| compound | space group | system | theory | formation energy from the elements [eV/atom] |
|---|---|---|---|---|
| Li2NdTe2 | No. 164 | - | r²SCAN+rVV10 | -1.37 |
| Zr3Ni2S2 | I4/mmm | - | r²SCAN | -0.99 |
| sodium hexafluorophosphate | No. 132 | - | r²SCAN | -2.94 |
| CsRbPbSn | No. 15 | - | r²SCAN | -0.38 |
| URuGa | No. 189 | nonmagnetic calculation | r²SCAN | -0.33 |
| SmCuS2 | No. 14 | - | GGA-PBE | -1.39 |
| Tl2LaF5 | No. 15 | - | GGA-PBE | -2.92 |
| CaThBr6 | No. 51 | - | r²SCAN+rVV10 | -2.06 |
| RbHo(SO4)2 | No. 164 | - | r²SCAN | -2.26 |
| ZrIrBe4 | F-43m | - | r²SCAN | -0.49 |
| NbVNi2B2 | Pmn21 | - | r²SCAN | -0.58 |
| Sc3TaC4 | No. 221 | - | r²SCAN | -0.54 |